* YSc2InN4 in Pmm2, +2.4% biaxial strain in the (001) plane: GW (G₀W₀@PBE) theoretical smallest direct gap 1.401 eV
* tetragonal Ba₂ZrPbO₆ in P4/mmm, tetragonal: PBE volume 15.7 Å³/atom
* orthorhombic CuO in Cmce, orthorhombic, ε_biax = +1.2% in the (001) plane: LDA theoretical band gap 0.00 eV
* SnPt2TeS2Se3, sheet: HSE06 (remark: doubtful) ionization energy 6.30 eV
* rhombohedral ZnSnO₃ in R3c, rhombohedral, ε_biax = -2.4% in the (0001) plane: rev-vdW-DF2 mean electron effective mass 0.17 m_e
* rhombohedral LaYAl₂O₆ in R32, rhombohedral: PBE lattice constant a 5.362 Å, lattice constant c 13.00 Å, density 5.813 g/cm³, mean distance to the nearest neighbour 2.003 Å
* monoclinic Ta₃Ge₂Si₄ in C2, monoclinic, -1% strain applied along the [100] axis: PET-OMat-S (machine-learned potential) energy relative to the unstrained cell 1.288 meV/atom, uniaxial stress, positive in tension -2.829 GPa
* trigonal Ti₂PbCN₂ in P3m1, trigonal, at the lattice parameters of Ti₂SnCN₂: PBE (remark: doubtful) density of states within about 0.2 eV of the Fermi level 0.122 states/eV per atom
* monoclinic BiSbSeTe₂ in P2₁/m, monoclinic, ε_biax = +0.8% in the (010) plane: SevenNet-0+D3(BJ) (machine-learned potential) (remark: without LO-TO splitting) highest zone-center phonon frequency 169 cm-1
* rhombohedral ordered Ge₁.₅Si₁.₅N₄ in R3, rhombohedral, at the lattice parameters of Hf₃Si₃N₈: HSE06@PBE theoretical band gap 1.62 eV
* rhombohedral PbZnS₂ in R3̄m, rhombohedral: PET-MAD-S 1.6 (machine-learned potential) lowest optical phonon at the zone centre (negative if imaginary) -30.43 cm⁻¹
* tetragonal ordered InSb₀.₆As₀.₄ in I4̄m2, tetragonal, ε_biax = -2.25% in the (001) plane: vdW-DF2 mean in-plane stress, positive in tension -1.063 GPa
* rhombohedral Si₅CGe₄ in R3m, rhombohedral, ε_biax = +1% in the (0001) plane: GFN1-xTB (tight binding) volume 20.8 Å³/atom
* alpha-Hg₂MoO₄, +0.8% strain applied along the [001] axis: LDA mean electron effective mass 0.56 m_e
* β-Ge3N4 in P63/m: PBE elastic Debye temperature 559.9 K
* Cd2Sb2Te5 in P-3m1, +2.25% uniaxial strain along [11-20]: PBE+D3(BJ) volume 29.5 Å³/atom